Calculated properties

Compound, Case, Functional, Remark, Conversion reaction energy [eV]
pristine rutile SnO2(110), "reaction Sn* + 2 Zn(CH3)2(g) → [2 Zn in Sn's place]* + Sn(CH3)4(g) at a top Sn atom (originally bonded to 5 O), 1.29 nm² cell", r2SCAN+rVV10, not checked against measurements; sensitive to the slab's thickness, -1.96